Computed values

tetragonal La2RuAlO6 (space group P4/mmm, No. 123) | PBE (remark: doubtful) | largest on-site spin moment: 0.001 μ_B
L10 PdZn, uniaxial [001] strain of -1.6% | PBE (remark: without LO-TO splitting) | highest optical phonon frequency at Γ: 180 1/cm
monoclinic Se5Te (space group C2, No. 5) | SevenNet-l3i5+D3(BJ) (machine-learned potential) | volume: 26.4 Å3/atom
Ca2MgPbGe2 (space group P-4m2), P-4m2 order with 33% unlike pairs | PBEsol | density of states N(E) averaged over approximately E_F ± 0.4 eV: 0.286 states/eV per atom | configurational energy relative to the ordered P-4m2 structure containing 100% unlike pairs: 72.91 meV per atom
Sb2Se3, atomically thin sheet | PBE | computed energy gap: 0.52 eV
Hf3Ti3N4 (space group R32) | r2SCAN | a: 5.387 Å | c: 14.92 Å | density: 9.763 g/cm3 | avg. NN distance r_NN: 2.150 Å | minimum first-shell coordination distance d_min of Hf: 2.184 Å | first-shell Hf bond distance (max.): 2.243 Å
rhombohedral BaHgF4 (space group R-3m, No. 166) | GW (G0W0@PBE) | computed energy gap: 4.36 eV
rhombohedral PbSnP2 (space group R3m, No. 160) | LDA (remark: doubtful: it includes the strain energy of another functional's geometry) | formation energy per atom: 0.17 eV/atom
monoclinic Mg3CdZn4O8 (space group Pm, No. 6) | HSE06@PBE | computed energy gap: 2.84 eV
tetragonal TaMoC2 (space group P4/mmm, No. 123) | PET-OMat-S (machine-learned potential) | bulk modulus B_0: 323 GPa
cubic NiFe (space group Pm-3m, No. 221) | MEAM (force field) | energy relative to the CuPt-type phase: 19.59 meV per atom
monoclinic SnGeSSe (space group Pm, No. 6), under biaxial strain of -1% in the (001) plane | rev-vdW-DF2 | a: 8.748 Å | lattice parameter b: 3.904 Å | c: 11.17 Å | density: 5.264 g/cm3 | avg. NN distance r_NN: 2.580 Å | minimum first-shell coordination distance d_min of Se: 2.582 Å
Sn2GeSiO8 (space group Cmmm) | LDA | computed direct gap E_g,dir: 1.007 eV
tetragonal BaCaHfZrO6 (space group I-4, No. 82) | r2SCAN | electron effective mass m*: 0.91 m₀
rhombohedral HfTa2MoC4 (space group R3m, No. 160) | MACE-MPA-0 (machine-learned potential) | lowest zone-centre optic mode frequency (negative when imaginary): 70.12 1/cm
hexagonal ZrN (space group P6_3/mmc, No. 194), under biaxial strain of -1.5% in the (11-20) plane | SCAN | density of states N(E) averaged over approximately E_F ± 0.2 eV: 0.246 states/eV per atom | strain energy E_s: 10.13 meV per atom | mean biaxial stress (tension positive): -9.061 GPa
orthorhombic GaBO2S (space group Ima2, No. 46) | AM05 | electron effective mass m*: 0.36 m₀
orthorhombic SnPdS2 (space group Imma, No. 74) | PBEsol | computed energy gap: 0.00 eV
tetragonal SiO2 (space group I4/mcm, No. 140) | rev-vdW-DF2 | directionally averaged hole effective mass (harmonic mean): 2.659 m₀
monoclinic LaAsTe3 (space group P2_1/m, No. 11) | PBE | a: 6.036 Å | lattice parameter b: 7.299 Å | c: 7.284 Å | density: 6.348 g/cm3 | avg. NN distance r_NN: 2.769 Å | angle between the a and c axes of the conventional cell: 103.4 °
monoclinic In3Al2As4Sb (space group Cm, No. 8) | HSE06 | computed direct gap E_g,dir: 1.078 eV
orthorhombic Ag2PbGeTe4 (space group Ama2, No. 40), under biaxial strain of -0.8% in the (001) plane | r2SCAN | computed direct gap E_g,dir: 0.814 eV
tetragonal YOI (space group P4/nmm, No. 129) | vdW-DF2 | computed energy gap: 3.27 eV
γ-Co2SiO4, uniaxial [001] strain of +2% | PBE | total magnetic moment per atom: 0.86 Bohr magnetons per atom